First-principles data

When trigonal CsSrYBr₆ in P3̄1c is calculated with r²SCAN, the r2SCAN gap without the coupling is 5.14 eV.

We ran r²SCAN on orthorhombic La₂NiRh₂Si₃ in Amm2 and found that its states at the Fermi level per eV per atom of its element (La 5d) is 0.58, its states at the Fermi level per eV per atom of its element (La 4f) is 0.075, its states at the Fermi level per eV per atom of its element (Ni 3d) is 0.42, its states at the Fermi level per eV per atom of its element (Rh 4d) is 0.30 and its states at the Fermi level per eV per atom of its element (Si 3p) is 0.30.